First-principles data

- C40 niobium disilicide: DFT (LDA) near-Fermi-level density of states (DOS, window half-width ≈ 0.2 eV) 0.379 states/eV per atom
- AgAuPt2Sc4(11-20) surface (space group R-3m, no. 166), 4.7 Å slab: DFT (LDA) near-Fermi-level density of states (DOS, window half-width ≈ 0.2 eV) 0.848 states/eV per atom
- HfIrSn(110) surface (space group F-43m, no. 216), 4.5 Å slab: DFT-r2SCAN near-Fermi-level density of states (DOS, window half-width ≈ 0.2 eV) 1.283 states/eV per atom
- FeNi6 (space group R-3, no. 148): r²SCAN+SOC near-Fermi-level density of states (DOS, window half-width ≈ 0.2 eV) 1.024 states/eV per atom, maximum spin magnetic moment on a single atom 3.106 μB, magnitude of the largest atomic orbital magnetic moment 0.049 μB
- GaIr2Ti (space group I4/mmm, no. 139): DFT-r2SCAN near-Fermi-level density of states (DOS, window half-width ≈ 0.2 eV) 0.238 states/eV per atom, mean Fermi velocity ⟨vF⟩ 7.697 10⁵ m/s
- PtPdNi2, (11-20) film, about 8 Å thick, with Co for the outermost Pd: DFT-PBEsol near-Fermi-level density of states (DOS, window half-width ≈ 0.2 eV) 1.577 states/eV per atom, DOS spin polarization near EF -72.66 %, maximum spin magnetic moment on a single atom 2.110 μB
- Pt3Sn4 (space group C2/m, no. 12): optB88-vdW near-Fermi-level density of states (DOS, window half-width ≈ 0.2 eV) 0.323 states/eV per atom
- Fe8Si (space group I4/mmm), (110) surface, 10.3 Å film: DFT-r2SCAN near-Fermi-level density of states (DOS, window half-width ≈ 0.2 eV) 0.703 states/eV per atom, DOS spin polarization near EF -51.96 %, maximum spin magnetic moment on a single atom 2.878 μB